r2SCAN predicts that La2Al17 (R-3m) has a mass per unit volume of 3.50 g/cm3, a signed distance to the hull of all other phases (positive above) of 23 meV per atom, a cohesive energy per atom of 3.81 eV per atom and a DOS at EF of 0.49 per eV per atom.

r2SCAN gives SbSe2 (C2/m) a mass per unit volume of 5.35 g/cm3, a signed distance to the hull of all other phases (positive above) of 0 meV per atom and a cohesive energy per atom of 2.77 eV per atom.

r2SCAN gives Zr2InC MAX phase (P6_3/mmc) a mass per unit volume of 6.98 g/cm3, a signed distance to the hull of all other phases (positive above) of -37 meV per atom and a DOS at EF of 0.26 per eV per atom. Experiment gives it a density of 7.1 g/cm³ (theoretical density from lattice parameters).

r2SCAN gives Nb4C3 (C2/m) a mass per unit volume of 7.68 g/cm3, a signed distance to the hull of all other phases (positive above) of 8 meV per atom, a cohesive energy per atom of 7.61 eV per atom and a DOS at EF of 0.40 per eV per atom.